DFT results

formula	symmetry	method	theoretical band gap [eV]
NF3 (nitrogen trifluoride)	P2_13, cubic	HSE06 hybrid DFT	9.02